Computed values

Compound & Symmetry & System & Functional & Remark & Result \\
\hline
ordered Ta$_{0.25}$Nb$_{0.75}$P & #5 & (001) biaxial strain, ε = +3% & r2SCAN+D3(BJ)-ATM & - & energy relative to the unstrained cell 37.89 meV/atom; mean in-plane stress, positive in tension 12.03 GPa \\
hexagonal-diamond Ge & #194 & ε_[11$\bar{2}$0] = +0.8%, uniaxial & GFN1-xTB (tight binding) & - & energy relative to the unstrained cell 0.326 meV/atom; uniaxial stress, positive in tension 0.632 GPa \\
ordered Al$_{0.5}$In$_{0.5}$GaS$_{3}$ & #146 & ε_[11$\bar{2}$0] = -1.5%, uniaxial & SevenNet-l3i5+D3(BJ) (machine-learned potential) & - & energy relative to the unstrained cell 1.137 meV/atom; uniaxial stress, positive in tension -1.263 GPa \\
ordered Cd$_{0.5}$Zn$_{0.5}$Se & #156 & ε_[1$\bar{1}$00] = -1%, uniaxial & Stillinger-Weber (force field) & - & energy relative to the unstrained cell 0.708 meV/atom; uniaxial stress, positive in tension -0.900 GPa \\
AgCuBr$_{2}$ & #156 & (0001) biaxial strain, ε = +1.5% & PET-OMat-S (machine-learned potential) & - & energy relative to the unstrained cell 1.441 meV/atom; mean in-plane stress, positive in tension 0.583 GPa \\
ZrCl3 & P63/mcm & -1.2% biaxial strain in the (10-10) plane & PBE+D3(BJ) & - & energy relative to the unstrained cell 1.908 meV/atom; mean in-plane stress, positive in tension -0.787 GPa \\
MoReSe$_{4}$ & - & 2D sheet, uniaxial strain ε$_{yy}$ = -1.6%, y in-plane and ⊥ shortest lattice vector & SevenNet-0 (machine-learned potential) & - & energy relative to the unstrained cell 1.321 meV/atom; uniaxial stress, positive in tension -0.816 N/m \\
bct Sn & #139 & (110) biaxial strain, ε = +1.2% & LAK & doubtful & energy relative to the unstrained cell 0.669 meV/atom \\
ordered Cu$_{2}$Sb$_{0.5}$As$_{0.5}$ & #99 & ε_[100] = +1%, uniaxial & PET-OMAD-S (machine-learned potential) & - & energy relative to the unstrained cell 0.444 meV/atom; uniaxial stress, positive in tension 0.992 GPa \\
ordered SnS$_{0.6}$Se$_{1.4}$ & #8 & (010) biaxial strain, ε = +2.4% & PBE+D3(BJ) & - & energy relative to the unstrained cell 6.222 meV/atom; mean in-plane stress, positive in tension 1.636 GPa \\
Ta$_{3}$Mo$_{3}$N$_{4}$ & #99 & ε_[110] = +0.5%, uniaxial & SevenNet-0 (machine-learned potential) & - & energy relative to the unstrained cell 0.327 meV/atom; uniaxial stress, positive in tension 1.765 GPa \\
Ta$_{2}$Nb$_{4}$AsP$_{5}$ & #44 & (001) biaxial strain, ε = +0.75% & PBEsol & - & energy relative to the unstrained cell 1.935 meV/atom; mean in-plane stress, positive in tension 2.723 GPa \\
GaAlNP & #8 & (010) biaxial strain, ε = -1% & PBEsol & - & energy relative to the unstrained cell 2.152 meV/atom; mean in-plane stress, positive in tension -2.243 GPa \\
ordered W$_{0.5}$Mo$_{0.5}$O$_{3}$ & #103 & (100) biaxial strain, ε = -1.5% & PBE & - & energy relative to the unstrained cell 2.570 meV/atom; mean in-plane stress, positive in tension -2.136 GPa \\
In$_{3}$PAsSb & #8 & +2.4% (100) biaxial strain, out-of-plane dimension fixed & PBEsol & - & energy relative to the unstrained cell 11.41 meV/atom; mean in-plane stress, positive in tension 2.787 GPa \\
PbSi$_{2}$Ge$_{3}$ & #156 & (0001) biaxial strain, ε = +2.25% & MACE-MPA-0 (machine-learned potential) & - & energy relative to the unstrained cell 7.548 meV/atom; mean in-plane stress, positive in tension 2.105 GPa \\
NaCl-type GaN & - & ε_[111] = +1.6%, uniaxial & GFN1-xTB (tight binding) & - & energy relative to the unstrained cell 1.391 meV/atom; uniaxial stress, positive in tension 2.556 GPa \\
Sb$_{3}$GaSe$_{4}$Te$_{2}$ & - & 2D sheet, both in-plane lattice constants changed by +6% & PBE & - & energy relative to the unstrained cell 22.89 meV/atom; mean in-plane stress, positive in tension 2.146 N/m \\
ordered Sr$_{1.5}$Ca$_{1.5}$AuZn$_{0.5}$Hg$_{0.5}$ & #38 & (001) biaxial strain, ε = +2.4% & PBEsol & - & energy relative to the unstrained cell 5.989 meV/atom; mean in-plane stress, positive in tension 1.278 GPa \\
Hg$_{2}$P$_{3}$Cl & #15 & ε_[100] = +0.8%, uniaxial & PET-OMAD-S (machine-learned potential) & - & energy relative to the unstrained cell 0.192 meV/atom; uniaxial stress, positive in tension 0.357 GPa \\
WMoSe4 & Pmmn & -0.5% uniaxial strain along [010] & PBE+D3(BJ) & - & energy relative to the unstrained cell 0.105 meV/atom; uniaxial stress, positive in tension -0.339 GPa \\
BiIr₂NbS₈ & Pmn2₁ & (001) biaxial strain, ε = +2% & PBE+D3(BJ) & - & energy relative to the unstrained cell 9.051 meV/atom; mean in-plane stress, positive in tension 3.392 GPa \\
ordered In$_{0.5}$Al$_{0.5}$Sb & #160 & under +2.25% shear between [11$\bar{2}$0] and [0001] & PET-OMat-S (machine-learned potential) & - & energy relative to the unstrained cell 1.043 meV/atom; shear stress 0.438 GPa \\
ordered ZnSe$_{0.5}$Te$_{0.5}$ & #3 & (100) biaxial strain, ε = +1.2% & Stillinger-Weber (force field) & doubtful: it relaxed to a cell whose proportions differ from the given one's by over 8% & energy relative to the unstrained cell 2.644 meV/atom; mean in-plane stress, positive in tension 1.432 GPa \\
W$_{3}$GeSi$_{5}$ & #8 & under +1.5% shear between [001] and [010] & PET-MAD-S 1.6 (machine-learned potential) & - & energy relative to the unstrained cell 1.876 meV/atom; shear stress 3.024 GPa \\
SiO$_{2}$ & #5 & (001) biaxial strain, ε = +1% & non-SCC DFTB (tight binding) & - & energy relative to the unstrained cell 1.266 meV/atom; mean in-plane stress, positive in tension 1.239 GPa \\
ordered Cd$_{0.2}$Zn$_{0.8}$Se & #119 & (100) biaxial strain, ε = -3% & PET-OMAD-S (machine-learned potential) & - & energy relative to the unstrained cell 14.33 meV/atom; mean in-plane stress, positive in tension -3.260 GPa \\
ordered In$_{0.5}$Ga$_{0.5}$N & #8 & ε_[100] = +3%, uniaxial & GFN1-xTB (tight binding) & - & energy relative to the unstrained cell 4.166 meV/atom; uniaxial stress, positive in tension 2.997 GPa \\
ordered NiGe$_{0.5}$Si$_{0.5}$ & #4 & (001) biaxial strain, ε = -0.5% & PET-MAD-S 1.6 (machine-learned potential) & doubtful: it relaxed to a cell whose proportions differ from the given one's by over 8% & energy relative to the unstrained cell 0.263 meV/atom; mean in-plane stress, positive in tension -0.620 GPa \\
Ag$_{2}$CuSn & #25 & (010) biaxial strain, ε = +3% & PBE & doubtful & energy relative to the unstrained cell 11.19 meV/atom \\
Zn4S3Se & P3m1 & +2% uniaxial strain along [11-20], other dimensions held & PET-OMat-S (machine-learned potential) & - & energy relative to the unstrained cell 2.786 meV/atom; uniaxial stress, positive in tension 2.078 GPa \\
MnCo$_{4}$Ni$_{3}$ & #115 & ε_[001] = -2%, uniaxial & MEAM (force field) & - & energy relative to the unstrained cell 2.131 meV/atom; uniaxial stress, positive in tension -3.040 GPa \\